Simulation summary

- Rh5Ta (Cmmm): SG4 formation energy per atom -0.39 eV atom⁻¹
- HfO10Ta2W (P4mm): PET-OMat-S (machine-learned potential) (remark: without LO-TO splitting) highest Γ-point phonon frequency 992 cm-1
- Ga2In2SSe3 (Cm): r2SCAN+D3(BJ) calculated E_gap 1.10 eV
- KRuSe2 (R3m): mBEEF average volume per atom 23.0 Å³ per atom
- CoPd5 (P-62m), (10-10) in-plane biaxial strain of +1.5%: PET-OMat-S (machine-learned potential) average volume per atom 15.0 Å³ per atom
- BaNbO6Ta (Cm): AM05 electron effective mass 1.19 m_e
- Mg2Ge2PBi3 (C2): DFT (PBEsol) highest zone-center phonon frequency of the computed cell 349.4 cm-1
- SbTe2 (C2/m): rVV10 (remark: without LO-TO splitting) highest Γ-point phonon frequency 159 cm-1